DFT results

When interstitial hydrogen near the interfaces of a HfO2/SiO2 bilayer dielectric on Si(110) (5.2 Å into the amorphous HfO2 from interface 3, the second interface of SiO2 with HfO2, bonded to 1 O at charge +1, bonded to 2 Hf at charge -1, Fermi level at the VBM of Si, against H2 molecules) is calculated with HSE06 (remark: one site in one model; its depth differs with its charge; not checked against measurements), the formation energy of the -1 charge state is 0.82 eV.
When the reaction MoF5* + H2 → MoHF4* + HF on methyl-terminated amorphous SiO2 (model SiOCH, 2.8 Si-CH3 nm⁻² and 1.4 OH nm⁻²) with MoF6 chemisorbed via O-H* + MoF6 → O-MoF5* + HF (simulation cell cross-section 1.45 nm²) is calculated with HSE06-D3(BJ)//r²SCAN+rVV10 (remark: not checked against measurements; one patch of a glass that a learned potential made; the slab may have a lower form), the activation barrier relative to the adsorbed state is 1.62 eV, the ΔE‡ relative to the separated reactants is 1.50 eV, the reaction energy from the separated reactants to the adsorbed products is 0.63 eV, the ΔEr for non-interacting reactants going to non-interacting products is 0.99 eV and the by-product desorption energy is 0.36 eV.
When solid Ga(C8H14NO)Cl2 (C8H14NO has SMILES CC([O-])=CC(C)=NC(C)C) (molecular crystal, space group P21/c, Z = 4 in the primitive cell) is calculated with rev-vdW-DF2, the mean r(Ga–Cl) is 2.188 angstrom, the mean r(Ga–O) is 1.877 angstrom, the mean r(Ga–N) is 1.928 angstrom, the shortest non-bonded Cl...H distance between molecules is 2.83 angstrom, the shortest intermolecular hydrogen–hydrogen contact distance is 2.33 angstrom and the shortest non-bonded O...H distance between molecules is 2.66 angstrom.
We ran r2SCAN on Mo at the (11-21)[1-100] symmetric tilt grain boundary in hcp Ru (one solute atom per 0.84 nm²) (remark: only its sign was checked against measurements; the host has moments that may be an artifact) and found that its Rice-Wang strengthening energy per solute atom (positive = strengthening, negative = embrittling), solute in its most stable site on either fracture surface is -0.11 eV and its W_sep(segregated) − W_sep(clean), solute at the lowest-energy site on either fracture surface is -0.02 J/m^2.
We ran DLPNO-CCSD(T)/CBS//B3LYP-D4 plus ωB97M-V/SMD solvation on Si-Si bond cleavage in SiH2(OH)-SiH2OH (a cluster model of silicon) by HF2⁻ in aqueous solution (associative attack at 1 molar etchant, with 3 more water molecules included explicitly) (remark: this method missed its lab check; in ωB97M-V/SMD it lies below a neighboring minimum, so is no barrier from that side) and found that its Gibbs energy ΔG of transition state 3 (involving 2 hydrogen transfers) at 25 °C referenced to the reactants at infinite separation is 59.6 kJ mol⁻¹.
We ran B3LYP-D4/C-PCM on the first transition state in the aqueous oxidation of the Si-Si bond of SiH(SiH3)(OH)-SiH3 (a cluster model of silicon) by HO2⁻ (3 further explicit waters, etchant at 1 mol/L, multistep oxidation; at this point: Si-O forms) and found that its Si-Si bond distance (bond to the leaving group) is 2.347 angstrom, its imaginary frequency magnitude is 89 cm⁻¹, its incipient Si–O bond length is 2.314 angstrom and its angle of the bond being formed to the leaving-group bond is 79 deg.
We ran r²SCAN + Boltzmann transport with a constant mean free path on AgCuO2 in C2/m, #12 (relaxed using the r2SCAN functional, b the shortest axis and a the longest) (remark: this method missed its lab check; its Fermi surface is small, so slight doping could change this greatly; it has a gap, or nearly one, in some functional, so may be no metal; the lattice has imaginary phonons at 295 K in one or more functionals; the bands' parts of the mean Hall coefficient nearly cancel, so unequal scattering could change even its sign; so anisotropic that a polycrystal's value can lie far from the mean) and found that its 295 K ordinary Hall coeff. (low field, avg. over directions, − for electrons, + for holes) is -21.7 ×10⁻¹⁰ m³/C.
When an yttrium dopant on a molybdenum site (Y_Mo) in molybdenite (molybdenum disulfide) in P63/mmc, #194 (μi = μi(pure element) for every species) is calculated with rev-vdW-DF2 with HSE06 band edges (remark: not checked against measurements), the formation energy for EF in the middle of the band gap is 0.23 eV and the q minimizing the formation energy E_f(q) at EF = Eg/2 above the VBM is -1 e.
We ran rev-vdW-DF2 with HSE06 band edges on an arsenic dopant on a germanium site (As_Ge) in rhombohedral germanium telluride (μi = μi(pure element) for every species) (remark: not checked against measurements) and found that its formation energy for EF in the middle of the band gap is 0.70 eV and its q minimizing the formation energy E_f(q) at EF = Eg/2 above the VBM is 1 e.
We ran DD-PBE0 on the nitrogen-on-oxygen substitutional defect in amorphous indium-gallium-zinc oxide (In:Ga:Zn molar ratio of 2:3:1) (site: O, original bonds: O–Ga 1.85 Å, O–Ga 2.02 Å, O–In 2.09 Å) (remark: a learned potential made the glass; not checked against measurements, and a related check on crystals missed; one site in one model; includes a lasting rearrangement of the glass) and found that its E_CBM - E(+/-) is 0.99 eV and its E(+/-) - E_VBM is 2.69 eV.
We ran r2SCAN on non-polar orthorhombic (Pbcn) HfO2 with Al on 6.25% of the cation sites, Ce on 3.12% of the cation sites and compensating vacancies on 1.56% of the O sites (stress-free, one quasi-random Hf29Al2CeO63 cell) (remark: not checked against measurements) and found that its energy relative to the polar orthorhombic Pca2_1 phase is 17.2 meV per formula unit.
When a Mo atom (in Cl4Mo; bonded to 4 Cl, and to N of the surface) of the adsorbed product of the step N-H* + MoCl5 → N-MoCl4* + HCl on β-Si3N4 (0001) facet functionalized with NH2 at 6.0/nm² and NH at 6.0/nm² (at a coverage of 0.67/nm²) is calculated with r²SCAN ΔSCF on r²SCAN+rVV10 geometries (remark: not checked against measurements; the product may have lower forms; about the mean of a spin-split line; functionals disagree widely; less sure for a transition metal in a compound), the core-level Mo 3d5/2 binding-energy shift (relative to Mo bonded to 6 C in gaseous hexacarbonylmolybdenum) is -0.56 eV, the initial-state part of the Mo 3d5/2 shift (relative to Mo bonded to 6 C in gaseous hexacarbonylmolybdenum) is 0.42 eV and the final-state (screening) part of the Mo 3d5/2 shift (relative to Mo bonded to 6 C in gaseous hexacarbonylmolybdenum) is -0.98 eV.
We ran RPBE ΔSCF on r²SCAN+rVV10 geometries on a C atom (in C2H5S; bonded to 2 H, C and S) of reacted EtSH (split into C2H5S (on Mo) and H (on Mo)) on O-covered Mo(110) (0.50 ML, threefold sites, 2×1) (at a coverage of 0.89/nm²) (remark: not checked against measurements; other products may be lower) and found that its core-level C 1s binding-energy shift (relative to C bonded to 2 H, C and S in gaseous EtSH, after adding the adsorbate-free surface's work function) is -1.93 eV.
We ran PBE0-D3(BJ)//ωB97X-D3(BJ) on gaseous PbO (name: lead monoxide) (remark: not checked against measurements) and found that its first vertical ionization energy is 9.30 eV, its adiabatic ionization energy is 8.96 eV, its EA_v is 0.77 eV, its electron affinity (adiabatic) is 0.86 eV and its anion VDE is 0.89 eV.
We ran rev-vdW-DF2 on SiI2N(C(CH3)(NCH(CH3)2))(CH(CH3)2) adsorbed on Ni-terminated δ-Ni2Si(100) (axes b < a < c) and found that its shortest N-Ni distance (adsorbate N, surface Ni) is 1.99 angstrom, its shortest Si-Ni distance (adsorbate Si, surface Ni) is 2.16 angstrom, its shortest silicon-silicon bond from adsorbate to surface is 2.88 angstrom, its shortest I-Ni distance (adsorbate I, surface Ni) is 2.60 angstrom, its longest carbon-carbon bond length in the adsorbate is 1.53 angstrom and its longest C-N bond length in the adsorbate is 1.51 angstrom.
When Ti on Sc's site in cubic Sc2O3 in Ia-3 (on the 8a site with 6 O neighbours at a mean 2.12 Å) is calculated with HSE06 (remark: this method missed its lab check on levels), the no-phonon line energy for hole trapping by the defect in charge state 0 is 3.71 eV, the structural relaxation energy after a defect of charge 0 captures a hole is 1.18 eV, the mean phonon energy of the q → q + 1 hole-capture transition with q = 0 is 72 meV, the S (Huang–Rhys, lower bound) for h⁺ capture at q = 0 is 16.3, the classical NMP hole-capture barrier (initial charge state 0) is 1.36 eV and the peak emission energy Eem for hole capture at charge 0 (if radiative) is 2.53 eV.